Calculated properties

According to ωB97M-V//r2SCAN+rVV10, thiophene adsorbed on dried amorphous SiO2, with strained, exposed Si and 1.4 free OH per nm² (coverage 0.69 × 10¹⁴ cm⁻², molecular state) (remark: the same calculation in r2SCAN+rVV10 missed its lab check; one small patch, and a learned potential made the glass; the surface is metastable, as it has a lower form) has an adsorption energy (negative if bound) of -0.67 eV. According to LDA, zinc blende ZnO with Be on 8.33% of the cation sites (stress-free, one quasi-random Zn44Be4O48 cell) (remark: not checked against measurements) has a lattice constant a of 4.426 Å. At the r²SCAN level, a Ga atom (bonded to 4 O; to 5 O without the defect; 3.68 Å from the defect) at interstitial H (charge -1; as H on metal; nearest metals Ga at 1.6 Å, Ga at 2.9 Å, Ga at 3.1 Å, In at 3.2 Å and In at 3.2 Å) in amorphous In-Ga-Zn oxide (In:Ga:Zn = 1:4:1) (remark: such values missed their lab check; a learned potential made the glass; usually not the lowest form at this charge; includes a lasting rearrangement of the glass; the sign means little, as η is near 1) shows a quadrupole coupling C_Q of ⁷¹Ga of -20.7 MHz and a field-gradient asymmetry η of 0.95. According to harmonic transition-state theory on rev-vdW-DF2, the decomposition of surface-bound COH to surface-bound CO and hydrogen adatom on Mo(111) (remark: this method missed its lab check on barriers) has a log10 of the forward rate constant in s⁻¹ (200 °C) of 10.9, a log10 of the forward rate constant in s⁻¹ (300 °C) of 11.4, a log10 of the forward rate constant in s⁻¹ (400 °C) of 11.7 and a log10 of the backward rate constant in s⁻¹ (300 °C, per site at unit coverages) of 1.7. At the ωB97M-V//ωB97X-D3(BJ) level, the gas-phase dissociative ionization e⁻ + ZnH(SiMe3) → ZnH + SiMe3⁺ + 2 e⁻ (remark: not checked against measurements) shows a thermochemical threshold energy at 0 K of 8.98 eV. At the rev-vdW-DF2//r2SCAN+rVV10 level, H2 adsorbed on a full inhibitor layer of bis(dimethylamino)dimethylsilane (bound by SiMe2(NMe2)2 + H* → SiC4H12N* + C2H7N; 1.7 per nm²) on amorphous HfO2 surface with an OH density of 6.7 nm⁻² (surface cell area 1.19 nm²) (remark: r2SCAN+rVV10 missed its lab check on layers' densities and losses; one patch of a glass that a learned potential made) shows a molecular adsorption energy (negative if bound) of -0.07 eV. At the ωB97M-V//ωB97X-D3(BJ) level, the gas-phase protolysis ScCp3 + HCOOH → Sc(HCOO)Cp2 + CpH (remark: this method missed its lab check on transition metals' reaction enthalpies) shows a reaction enthalpy at 298 K of -127.7 kJ/mol, a Gibbs energy of reaction at 100 °C and 1 bar of -136.9 kJ/mol, a Gibbs energy of reaction at 200 °C and 1 bar of -139.2 kJ/mol, a Gibbs energy of reaction at 300 °C and 1 bar of -141.5 kJ/mol and a Gibbs energy of reaction at 400 °C and 1 bar of -143.7 kJ/mol. At the ωB97M-V//ωB97X-D3(BJ) level, gaseous IrCl2(OH) (name: dichloro(hydroxo)iridium) (remark: a ground state's spin is unsure) shows a Ir 5d share of the orbital emptied by vertical ionization of 67 %, a Cl 3p share of the orbital emptied by vertical ionization of 29 % and a root-mean-square radius of the orbital emptied by vertical ionization of 1.6 Å. According to r2SCAN + T-matrix and Boltzmann transport, Mg substituting for Ge (MgGe) in zinc-blende Ge0.5Si0.5 (ordered supercell, q = 0, 2 unpaired spins, defect density 1e20 cm⁻³) (remark: this method missed its lab check; leaves out scattering by the defect's spin or reorientation; the change in the bonds probably reaches beyond the atoms calculated; rough, as its electronic state depends on the k-points; the real, disordered material conducts heat much less well; sensitive to a small gap between the defect's levels) has a mean phonon-defect scattering rate (0.5 THz) of 0.059 ns⁻¹, a mean phonon-defect scattering rate (1 THz) of 1.0 ns⁻¹, a mean phonon-defect scattering rate (1.5 THz) of 6.4 ns⁻¹, a mean phonon-defect scattering rate (2 THz) of 35 ns⁻¹, a mean phonon-defect scattering rate (3 THz) of 100 ns⁻¹ and a mean phonon-defect scattering rate (4 THz) of 74 ns⁻¹. According to HSE06 on r2SCAN geometries, a Zn atom (bonded to 4 O at 1.90 to 2.00 Å) in amorphous In-Zn-O with In:Zn = 1:5 (melt-quench model no. 1, without defects) (remark: such values missed their lab check; a learned potential made the glass) has a quadrupole coupling C_Q of ⁶⁷Zn of -16.2 MHz. At the r²SCAN level, diffusion of the Ni self-interstitial along the (011) twin boundary in MnP-type NiSi (remark: not checked against measurements; a path might leave an antisite behind) shows a migration barrier in the easiest direction minus the bulk's of -0.77 eV and a migration barrier in the easiest direction minus the bulk's, plus the segregation energy of -0.98 eV. According to HSE06 + Boltzmann transport with a constant mean free path, cubic LiPd2Sn in Fm-3m, No. 225 (r2SCAN-relaxed structure) (remark: the same calculation in r2SCAN missed its lab check; the lattice has imaginary phonons at 295 K in one or more functionals) has an ordinary weak-field Hall coefficient at 295 K (negative if electron-like) of 0.061 ×10⁻¹⁰ m³/C. At the r²SCAN level, Sn on Si's site in 3C-SiC in F-43m (neutral) shows an on-site force constant of Sn (in any direction) of 25.5 eV/Å². At the rev-vdW-DF2 level, CCHCO on the (10-15) surface of ruthenium shows a net Bader charge on the adsorbate of -1.16 e, a work function change on adsorption (one adsorbate per 1.35 nm²) of -0.04 eV and a highest harmonic wavenumber of the adsorbate of 3015 cm-1. At the r²SCAN level, an O atom (bonded to 1 In, 2 Ga and 1 Zn; 3.65 Å from the defect) at an O vacancy holding one H (charge -1; as H on metal; the missing O was bonded to 1 In, 1 Ga and 2 Zn; nearest metals Ga at 1.7 Å, Zn at 2.0 Å, Zn at 2.4 Å, In at 3.1 Å and Ga at 3.2 Å) in amorphous InGaZnO4 (remark: such values missed their lab check; a learned potential made the glass; it may ionize in a larger cell; metals trap two of the electrons, and in HSE06 such forms are almost never as stable as charge +1) shows a quadrupole coupling C_Q of ¹⁷O of -2.63 MHz and a field-gradient asymmetry η of 0.27. According to optB88-vdW//r2SCAN+rVV10, the reaction Hf(NMe2)4 → C8H23HfN4* + H* (by C-H scission; Hf(NMe2)4 = tetrakis(dimethylamido)hafnium) at a full inhibitor layer of 1,2-ethanedithiol (bound by ethanedithiol → C2H4* + 2 S* + H2; 2.0 per nm²) on bare W(110) (1.48 nm² cell) (remark: not checked against measurements; the inhibitors move aside, over an unknown barrier) has a transition-state energy (relative to the separated reactants) of -0.74 eV, an activation barrier (from the adsorbed state) of 0.37 eV, a shift of the transition-state energy by the inhibitor (inhibited less uninhibited surface, each at its best site) of 2.18 eV and a reaction energy (from the separated reactants to the adsorbed products) of -1.23 eV.